Computed values

monoclinic HfO2 [P21/c], Ca on Hf's site next to Sn on Hf's site, charge -1, spin 1/2, about C1 symmetry, nucleus: Hf with 7 O at 2.04 to 2.21 Å, 3.14 Å from the atom with the most spin / r²SCAN on HSE06 geometries (remark: this charge is never the stable one) / spin-up minus spin-down electron count in the atom's Voronoi cell -0.005 electrons
α-cristobalite SiO2(101) with 4.9 single silanols per nm², reaction O-WCl4* + ZnEt2 → O-WEtCl3* + ZnEtCl (ligand swap with a co-reactant; following O-H* + WCl5 → O-WCl4* + HCl; the grafted W is bonded to one O and one OH of the surface), 1.63 nm² cell / rev-vdW-DF2//r²SCAN+rVV10 (remark: not checked against measurements) / precursor-state adsorption energy before reaction (negative = bound) -0.64 eV / reaction energy after desorption of the gaseous product, relative to the separated reactants -0.56 eV / ΔE_rxn from the separated reactants to the separated products, at the most favourable site found -0.63 eV / reaction energy to the adsorbed product state, referenced to the separated reactants, before desorption -1.25 eV / energy cost of desorbing the gaseous product from the surface 0.69 eV
nickel monoaluminide [Pm-3m], Rh randomly substituted for Ni, 11.8 per 100 lattice sites, or 24% of the Ni sites, atoms at rest, averaged over directions / LDA + Kubo-Greenwood on PBEsol geometries / electrical resistivity in the T → 0 limit 21.8 micro-ohm cm / residual electrical resistivity normalized by defect concentration 1.8 μΩ cm per % of sites
alpha-aluminum oxide [R-3c], substitutional Y impurity at the Al site neighboring a substitutional Si impurity at the Al site, charge 0, spin 1/2, about C3 symmetry / r²SCAN on HSE06 geometries (remark: this charge is never the stable one) / total spin population on the Al atoms 0.02 electrons / total spin population on the O atoms 0.43 electrons / total spin population on the Si atoms 0.48 electrons / total spin population on the Y atoms 0.06 electrons
rock salt ZnO with Li on 16.7% of the cation sites and Al on 16.7% of the cation sites, stress-free, one quasi-random Zn32Li8Al8O48 cell / PBEsol (remark: the same calculation in r2SCAN+rVV10 missed its lab check) / E − E_wz 70.2 meV per formula unit
silicon-I, interstitial Co atom neighboring substitutional Zn, net spin 1 μB at charge 0 and 2 μB at charge -1 / HSE06 (remark: the spin is unsure; such values missed their lab check) / lattice relaxation energy in charge state 0, starting from the relaxed structure of charge state -1 0.11 eV / Huang–Rhys factor in charge state 0, starting from the geometry of charge state -1 5.4 / effective mode energy in charge state 0, one-dimensional 0/-1 configuration coordinate 19 meV / lattice relaxation energy in charge state -1, starting from the relaxed structure of charge state 0 0.13 eV / Huang–Rhys factor in charge state -1, starting from the geometry of charge state 0 5.9 / effective mode energy in charge state -1, one-dimensional 0/-1 configuration coordinate 23 meV
amorphous In-Ga-Zn oxide (In:Ga:Zn = 2:1:3), O atom (of a hydroxyl; neighbours Zn at 2.12 Å (which has 4 O), In at 2.24 Å (6 O), In at 2.26 Å (5 O); H at 1.006 Å; 1.01 Å from the defect) at interstitial H (charge -1; as a hydroxyl; nearest metals Zn at 2.6 Å, Zn at 2.6 Å, In at 2.6 Å, In at 2.8 Å and In at 2.8 Å) / HSE06 ΔSCF on r²SCAN geometries (remark: a learned potential made the glass; it may ionize in a larger cell; metals trap two of the electrons, and in HSE06 such forms are almost never as stable as charge +1; includes a lasting rearrangement of the glass; without the cell's charged background, about 0.2 eV higher per unit of positive charge) / ΔBE(O 1s) relative to the O mean in the defect-free film 0.60 eV
gas-phase dissociative ionization e⁻ + W(CO)5(SMe2) → W(CO)5⁺ + Me2S + 2 e⁻ / PBE0-D3(BJ)//ωB97X-D3(BJ) (remark: not checked against measurements) / reaction threshold energy from thermochemistry at 0 K 10.01 eV
the product complex of the gas-phase silylation Mo(CH2CHCH2)Cp(CO)2 + SiHCl3 → Mo(SiCl3)Cp(CO)2 + CH3CHCH2, singlet / r²SCAN-D4//ωB97X-D3(BJ) (remark: not checked against measurements) / relative enthalpy ΔH at 298 K (isolated reactants taken as zero) -47.1 kJ/mol
amorphous ternary oxide containing indium and zinc in a mole ratio of 5 to 1, In atom (bonded to 6 O at 2.12 to 2.37 Å) (the higher in coupling of 2 such), defect-free, quenched sample 4 / r²SCAN with semicore states (remark: such values missed their lab check, which had only other elements; a learned potential made the glass) / ¹¹⁵In quadrupolar coupling constant C_Q -81 MHz
rhombohedral LAO, vacancy-mediated Cl diffusion on the O sublattice, path: the lowest for long-range travel, charge +3 / HSE06 (remark: rough, as the host's stress is far from linear; the pair may not be bound; a rival form or path lies close; an unconfirmed saddle; not checked against measurements) / migration volume (positive if pressure raises the barrier) 2.3 Å3 / strain derivative of the migration barrier for biaxial strain in the (001) plane (tensile positive) -79 meV/% / lowest (signed) strain coefficient of the migration energy among orientations, under uniaxial tension along [100] -80 meV/% / maximum strain derivative of the migration barrier over orientations, uniaxial stress along [100] (tensile strain positive) 29 meV/%
interstitial H in amorphous In-Mg oxide (In:Mg = 5:1), 145-atom sample no. 2 / HISS + transition-state theory with r²SCAN prefactors (remark: a learned potential made the glass; the activation energy is too high, to judge by measurements on In-Ga-Zn oxides) / E_a of defect diffusion in charge state +1, 100–400 °C 1.49 eV / log₁₀(D₀ / cm² s⁻¹) for charge state +1, 100–400 °C -1.0
the aqueous cleavage of the Mo-O bond of MoO2(OH)-OMoO2OH (a cluster model of MoO3) by OH⁻, 6 further explicit waters, etchant at 1 mol/L, hydrolysis / r²SCAN-D4/SMD//B3LYP-D4 (remark: this method missed its lab check; the change with temperature is unreliable; the metal has fewer neighbors than in many solids, so may react far more easily than its film; the metal may hold too few waters; ωB97M-V's barriers on metals are below measured ones; forms with a further bridge, which can be much lower, were left out) / base-10 logarithm of the per-bond Eyring rate in s⁻¹ at 80 °C and an etchant concentration of 1 mol L⁻¹ 8.6
A-type lanthana, substitutional N impurity at the O site neighboring a substitutional Al impurity at the La site, charge +2, at a 4-fold site of O, C1 symmetry, local vibrational mode: the highest of 5, mainly a stretch of O-N / r²SCAN / fraction of the mode's kinetic energy localized on the defect's N atom 0.54 / squared amplitude of the normalised mass-weighted eigenvector on one O atom at a distance of 1.38 Å from the defect N 0.45 / polar angle θ of the displacement relative to c (defect N) 51 °
shorted Pt(111)/w-Al0.67Sc0.33N(0001)/Pd(111) stack, listed bottom/film/top, 8 cation planes thick, ordered alloy with zigzag chains of the rarer cation, fcc Pt and fcc Pd strained to fit the film, abrupt single-domain model, polarized away from the top interface / PBEsol on r²SCAN+rVV10 geometries (remark: not checked against measurements) / internal electric field along the film normal (positive along the polarization) 0.6 MV/cm
thermal ALD of NiSi on Ni/Si-terminated NiSi(010) (axes b < a < c) from NiCp2, then SiH4, then H2, doses: 10 Pa for 2 s then 100 Pa for 10 s then 100 Pa for 10 s, with 5 s purges / a mean-field microkinetic model on optB88-vdW//rev-vdW-DF2 (worse than guessing on published processes) (remark: this model missed its lab check; growth from the precursor alone may be false; the model has no sink for the precursor's carbon, so any that stays limits growth; no growth of NiSi, with solid SiC favoured; that may be false, as this functional puts deposition too far uphill; not yet steady; a gap in growth may be false, as a full layer can jam in the model) / net Ni gain per ALD cycle at a substrate temperature of 300 °C 0.016 atoms/nm² / net Si gain per ALD cycle at a substrate temperature of 300 °C 0.032 atoms/nm²